DFT results

Q: What does PBEsol give for Al3AsSb2 in P3m1, #156 (under uniaxial strain of +3% in the [0001] direction, other dimensions fixed)?
A: The calculated direct gap Eg,dir is 0.274 eV.

Q: What does PBE give for anatase (TiO2)?
A: The calculated direct gap Eg,dir is 2.428 eV.
As measured, TiO2 (I41/amd) has a smallest direct gap of 3.5 eV (anatase).